{"formula": "Wulff shape of monoclinic (P21/c) ZrO2", "case": "with water at a chemical potential of -1.0 eV from a free molecule's energy at 0 K, built from the faces (-101), (-111), (001), (010), (011), (100), (101), (110), (111)", "xc": "r2SCAN+rVV10", "remark": "not checked against measurements", "(111) facet area fraction [%]": 12, "(010) facet area fraction [%]": 8}